crystal & system & functional & remark & ¹⁷O quadrupolar coupling constant C_Q [MHz] \\
\hline
InGaZnO$_{4}$ (amorphous, low density, 5.24 g/cm³) & O atom (bonded to 2 In and 1 Ga; 3.74 Å from the defect) at interstitial H (charge -1; as a hydroxyl; nearest metals In at 2.4 Å, In at 2.5 Å, Zn at 2.6 Å, Zn at 2.8 Å and Ga at 3.1 Å) & HSE06 on r2SCAN geometries & such values missed their lab check; a learned potential made the glass; metals trap two of the electrons, and in HSE06 such forms are almost never as stable as charge +1; includes a lasting rearrangement of the glass & 6.16 \\